[r2SCAN on HSE06 geometries] monoclinic ZrO2 (P21/c), Sc on Zr's site next to Ti on Zr's site, charge 0, spin 1/2, about C1 symmetry, nucleus: Zr with 7 O at 2.04 to 2.26 Å, 2.18 Å from the atom with the most spin (remark: a lower, rearranged state exists): quadrupole coupling eQVzz/h of ⁹¹Zr = 12.4 MHz, net spin on the atom (in its Voronoi cell) = -0.013 electrons